{"formula": "Sr2RhAuAl4", "sg": "Amm2", "xc": "r2SCAN meta-GGA", "elastic stiffness constant C11 [GPa]": 114, "elastic stiffness constant C12 [GPa]": 50.3, "elastic stiffness constant C13 [GPa]": 29.8, "elastic stiffness constant C22 [GPa]": 142, "elastic stiffness constant C23 [GPa]": 26.4, "elastic stiffness constant C33 [GPa]": 78.5}
{"formula": "Al3 Si1", "sg": "Pm3̄m, cubic", "xc": "r2SCAN meta-GGA", "elastic stiffness constant C11 [GPa]": 105, "elastic stiffness constant C12 [GPa]": 80.3, "elastic stiffness constant C44 [GPa]": 33.6}
{"formula": "Ca2 Ir1 O6 Pt1", "sg": "C2/m, monoclinic", "xc": "r2SCAN meta-GGA", "elastic stiffness constant C11 [GPa]": 237, "elastic stiffness constant C12 [GPa]": 105, "elastic stiffness constant C13 [GPa]": 130, "elastic stiffness constant C22 [GPa]": 390, "elastic stiffness constant C23 [GPa]": 73.1, "elastic stiffness constant C33 [GPa]": 350}
{"formula": "O11 Pb1 V6", "sg": "Cc, monoclinic", "xc": "r2SCAN+U", "elastic stiffness constant C11 [GPa]": 311, "elastic stiffness constant C12 [GPa]": 143, "elastic stiffness constant C13 [GPa]": 103, "elastic stiffness constant C22 [GPa]": 304, "elastic stiffness constant C23 [GPa]": 116, "elastic stiffness constant C33 [GPa]": 206}